Formula & Theory & Magnetic moment [μB/atom] & observed \\
\hline
cubic FeGe & vdW-DF3-opt2 & 0.5 & saturation moment per atom 0.5 μB (B20, bulk, field-saturated helimagnet) \\